monoclinic ZrO2 (P21/c, No. 14), H_i–La_Zr center, most stable configuration of each charge state / HSE06 (remark: it may have changed its form; not checked against measurements) / (0/-2) charge transition level above the VBM at -2% biaxial strain in the (001) plane: 4.142 eV
vacancy on an O site with N incorporated, near the interface of SiO2 on Si(001) (structure model 3), distance from interface 1 into the Si: 0.3 Å / HSE06 (remark: one site in one model; not checked against measurements) / passivation energy relative to N2 molecules (negative if exothermic) with the Fermi level at Si midgap: -0.81 eV / defect passivation energy with NH3 as the reactant and 3/2 H2 as the byproduct (Fermi energy at the center of the silicon bandgap, negative if exothermic): 0.30 eV